Computed values

- L11 PtCu (R-3m), ε_[11-20] = -1.5%, uniaxial: EAM (force field) V/N 12.8 Å³/atom
- BaFePtO<sub>6</sub> (P-31c), at the lattice parameters of BaRuPtO<sub>6</sub>: DFT-HSE06 magnetic moment 0.22 μB per atom
- NbS<sub>2</sub> (niobium disulphide) (R-3m): HSE06+D3(BJ) computed bandgap energy 0.00 eV; vs experimental value: NbS2 (phase not stated): band gap = 0 eV (a metal, no gap)
- Cr<sub>7</sub>Ga<sub>3</sub> (C2/m), ε_[010] = +4.5%, uniaxial: DFT-PBEsol (remark: doubtful) maximum distance from Cr to its first-shell neighbors 3.060 Å, mean transverse normal strain -1.030 %
- BaAuCu2 (R-3m): DFT-HSE06 bulk elastic modulus 50 GPa
- In<sub>5</sub>AlP<sub>4</sub>Sb<sub>2</sub> (P3m1): DFT-PBEsol (remark: without LO-TO splitting) highest-frequency Γ mode without LO–TO splitting 414 cm-1
- Ca<sub>2</sub>Si<sub>3</sub>O<sub>8</sub> (C2/m), +1% equibiaxial strain in (001): B3PW91 computed lowest direct band-gap energy E<sub>dir</sub> 6.871 eV, 50th-percentile optical transition energy 14.82 eV
- PtPd<sub>15</sub> (P-6m2): DFT-PBEsol V/N 14.6 Å³/atom